Simulation summary

Formula & System & Theory & C-O distance at the transition state (a bond that the reaction forms) [Å] & H-O distance at the transition state (a bond that the reaction forms) [Å] & C-H distance at the transition state (a bond that the reaction breaks) [Å] & Lower bound on the transition state's imaginary frequency [cm-1] \\
\hline
hydroxylated α-Al2O3(0001), with 15.3 bridging OH per nm² & reaction O-AlMe(OiPr)* + O3 → O-AlMe(OCMe2-OOOH)* (oxidant's insertion; following O-H* + AlMe2(OiPr) → O-AlMe(OiPr)* + CH4; the grafted Al is bonded to one O and one OH of the surface), 1.37 nm² cell & r2SCAN+rVV10 & 3.87 & 1.51 & 1.19 & 65 \\